With MACE-MPA-0 (machine-learned potential), we obtain for trigonal Ba<sub>3</sub>Zr<sub>2</sub>PbO<sub>9</sub> in P-3m1, #164 (ε<sub>biax</sub> = -1.5% in the (0001) plane) a mean atomic volume of 15 Å³ per atom.
Calculations on tetragonal Au<sub>6</sub>Cu in P4/mmm, #123 with LDA (VWN) yield a N(E) within ~0.2 eV of E<sub>F</sub> of 0.280 states/eV per atom.
With DFT-LDA, we obtain for NbSbP2O10 in P4mm ((001) in-plane biaxial strain of -0.8%) a calculated energy gap of 1.5 eV.
With SG4, we obtain for monoclinic vanadium diphosphide in C2/m, #12 a formation energy per atom of -0.8 eV atom⁻¹.
With DFT (PBEsol), we obtain for CsTl2NbTe4 in I-42m a static ε<sub>r</sub> of 16.
With DFT (PBEsol), we obtain for bronze-phase titanium dioxide ([010] axis strained uniaxially by +1%) a strain-induced change in total energy of 0.895 meV atom⁻¹ and a σ (uniaxial, tension positive) of 2.434 GPa.
Calculations on cubic HfZrMoIr in F-43m, #216 with PET-OMat-S (machine-learned potential) yield a formation energy per atom of -0.6 eV atom⁻¹.
Calculations on monoclinic HgZnSe<sub>2</sub> in Cm, #8 (4 GPa) with DFT (r2SCAN) yield a mean atomic volume of 24 Å³ per atom.
With PET-OMAD-S (machine-learned potential), we obtain for monoclinic BaPdZnGa in Cm, #8 a mean atomic volume of 24 Å³ per atom.
With DFT (r2SCAN), we obtain for HfAuCu4 in F-43m (-1% biaxial strain in the (001) plane) a mean atomic volume of 13 Å³ per atom.
With TPSSh, we obtain for orthorhombic sulfur in Cmcm, #63 (4 GPa) a calculated minimum direct energy gap of 1.516 eV.
Calculations on tetragonal Li<sub>3</sub>Au<sub>4</sub>Zn in P4/mmm, #123 with PET-MAD-S 1.6 (machine-learned potential) yield a lowest ω<sub>opt</sub>(Γ) (< 0 if imaginary) of 45.27 cm⁻¹.